Within HSE06 on r2SCAN geometries, an O atom (bonded to 1 In, 1 Ga and 1 Zn; 3.63 Å from the defect) at an O vacancy holding one H (charge -1; as H on metal; the missing O was bonded to 2 In, 1 Ga and 1 Zn; nearest metals Zn at 1.8 Å, In at 1.8 Å, Ga at 1.9 Å, In at 2.7 Å and Ga at 3.3 Å) in a-InGaZnO$_{4}$ cooled at a rate of 270 × 10¹² K/s (remark: such values missed their lab check; a learned potential made the glass; it may ionize in a larger cell; metals trap two of the electrons, and in HSE06 such forms are almost never as stable as charge +1; includes a lasting rearrangement of the glass) is found to have a ¹⁷O NMR quadrupolar coupling parameter C_Q of 4.78 MHz.